DFT results

* YBiSc₂B₄O₁₂ (R3̄, #148): r²SCAN formation enthalpy -2.97 eV/atom
* Li3CuF6 (Ia-3): r2SCAN+U formation enthalpy -2.57 eV/atom
* Ba2HfO4 (I4/mmm): GGA-PBEsol formation enthalpy -3.21 eV/atom
* Mg3Ge2Te2 (P-3m1): r2SCAN+rVV10 formation enthalpy -0.47 eV/atom
* TiZn₄Ge₂SiN₈ (P2₁, #4): r²SCAN formation enthalpy -0.66 eV/atom
* Al4Ge3O12 (I222): r²SCAN formation enthalpy -2.56 eV/atom
* ZnGa6Ge2S14 (C2): r²SCAN formation enthalpy -0.71 eV/atom
* Al₂Zn₄SbAsSe₄ (C2, #5): r²SCAN formation enthalpy -0.68 eV/atom
* Nb₄O₉ (P4/m, #83): r²SCAN formation enthalpy -2.71 eV/atom
* Mg7Cu8CdP8 (P-4m2): r²SCAN formation enthalpy -0.33 eV/atom
* PdPt3As5P3 (R3): r²SCAN formation enthalpy -0.57 eV/atom
* Li3ZrNbTe2O12 (P1): r2SCANh formation enthalpy -2.15 eV/atom